Simulation summary

NiTeO2 (No. 1) by DFT-HSE06 → calculated maximum gap around the Fermi energy 1.338 eV, calculated E_LUMO − E_HOMO 1.338 eV, highest spin moment of any atom 1.581 μB
Ba2AgIn3Sn4 (C222), Ga substituting for Sn (site 1 of 3), 1 in 12 by optB88-vdW (remark: doubtful: it includes the strain energy of another functional's geometry) → substitution energy -0.29 eV
TiAl2 (No. 194), neutral Ti-site vacancy, 36-atom cell by revTPSS → DOS within ~0.4 eV of EF 0.513 states/eV per atom
Ge3Si (No. 122), neutral interstitial Si, 64-atom cell, Ge-rich by DFT-HSE06 (remark: doubtful: it includes the strain energy of another functional's geometry) → formation energy 4.67 eV
B3NPAs (No. 8), (010) surface, 4.4 Å film by DFT-HSE06 (remark: doubtful: it includes the strain energy of another functional's geometry) → surface formation energy 0.88 J/m2
KNaGe2As2 (No. 156), (11-20) surface, 7.6 Å film by TASK → electron affinity χ 1.97 eV
In2Sb4Se4Te5 (Cm), sheet, 2 layers by r²SCAN+D3(BJ)-ATM → electron affinity χ 4.83 eV
CaMg4Rh (No. 51), neutral Mg-on-Ca antisite, 24-atom cell, from the pure elements by DFT-HSE06 (remark: doubtful: it includes the strain energy of another functional's geometry) → formation energy 0.67 eV
CoMnS3 (No. 11) by DFT-PBEsol → atomic volume 14.4 A^3/atom
MgPbSe2 (No. 12), (100) surface, 10.1 Å film by MS1 (remark: doubtful: it includes the strain energy of another functional's geometry) → surface formation energy 0.64 J/m2
B2 RuAl (No. 221) by rev-vdW-DF2 → DOS within ~0.4 eV of EF 0.755 states/eV per atom
Sb2SeTe2 (No. 12), isolated sheet, 1 layer by PET-OMAD-S+D3(BJ) (machine-learned potential) → cleavage energy Ecl 0.74 J/m2
Ag2CuAsO4 (No. 1), Cl on the O site (site 3 of 4), 1 in 16 by rVV10 → calculated maximum gap around the Fermi energy 0.665 eV, calculated E_LUMO − E_HOMO 0.000 eV
double perovskite Sr2AlTaO6 (Fm-3m), Ba substituting for Sr, 1 in 8 by DFT-r2SCAN → unit cell dimension a 7.811 angstrom, average of the 12 shortest interatomic distances from the doping site 2.795 angstrom, relative change in volume per atom 0.927 %
TiCr2 (No. 227), vanadium on the Cr site, 1 in 16 by DFT-r2SCAN → unit cell dimension a 6.838 angstrom, average of the 6 shortest interatomic distances from the doping site 2.444 angstrom, relative change in volume per atom 0.661 %
FeCo2Al3 (No. 123) by DFT-r2SCAN → magnetic moment per atom 0.08 μB/atom
HfRh4Ga3 (P4/mmm), neutral Rh-on-Ga antisite (site 1 of 3), 32-atom cell, from the pure elements by r²SCAN+SOC → formation energy 2.07 eV
Ni5SnGe (P4/mmm), Sb substituting for Ge, 1 in 4 by DFT-r2SCAN → unit cell dimension a 3.748 angstrom, lattice constant c 6.513 angstrom, average of the 8 shortest interatomic distances from the doping site 2.445 angstrom, relative change in volume per atom 2.347 %
Y2CuAl3 (No. 8), (010) surface, 8.9 Å film by DFT-r2SCAN → surface formation energy 1.41 J/m2
Li3LaAgAu3 (Cm) by DFT-r2SCAN (remark: doubtful: it includes the strain energy of another functional's geometry) → ΔE_mix vs. R-3m Li3LaAg4 and R-3m Li3LaAu4 -28.51 meV per atom
In7GaGeP7 (P1), close pair by r²SCAN+D3(BJ) → defect pairing energy (negative when pairing is favourable) -0.430 eV
Y4Ge7 (No. 4), Sb on the Ge site (site 2 of 7), 1 in 28 by DFT (LDA) (remark: doubtful: it includes the strain energy of another functional's geometry) → substitution energy 0.42 eV
ScZn2BiO6 (No. 146), In on the Zn site (site 2 of 2), 1 in 8 by DFT-HSE06 (remark: doubtful: it includes the strain energy of another functional's geometry) → substitution energy 0.36 eV
SrPb2TeSe2 (Imm2) by mTASK → CBM effective mass 0.22 m_e
HfB2 (P-3m1), Sn substituting for Hf, 1 in 18 by DFT-HSE06 → DOS within ~0.4 eV of EF 0.098 states/eV per atom
TiPdNi4 (No. 216) by DFT (LDA) → DOS within ~0.4 eV of EF 1.154 states/eV per atom
Pb7Ga2 (No. 162) by optB86b-vdW → formation energy from the elements 0.04 eV/atom
TiNb2Ru3 (P-3m1), (10-10) surface, 11.4 Å film by DFT-HSE06 → calculated bandgap 0.00 eV
Ta3Nb4C7 (R-3m), P substituting for C (site 2 of 4), 14.3% P by optB88-vdW → DOS within ~0.4 eV of EF 0.368 states/eV per atom
BaZrP2 (R-3m), (11-20) surface, 5.9 Å film by r²SCAN+SOC (remark: doubtful: it includes the strain energy of another functional's geometry) → surface formation energy 1.00 J/m2
Ta4MoVC6 (No. 12), (100) surface, 9.3 Å film by DFT-r2SCAN → nearest-neighbor distance averaged over all atoms 2.105 angstrom, film thickness measured between the outermost atomic centers 8.096 angstrom, shortest nearest-neighbor distance 1.971 angstrom
BaSrCa2Zr2Ti2O12 (No. 160) by DFT-r2SCAN → crystal density 4.880 g cm⁻³, nearest-neighbor distance averaged over all atoms 2.094 angstrom, unit cell dimension a 5.684 angstrom, lattice constant c 28.29 angstrom, mean nearest-neighbour (NN) distance of strontium for a coordination number of 12 2.851 angstrom, mean nearest-neighbour (NN) distance of calcium for a coordination number of 12 2.854 angstrom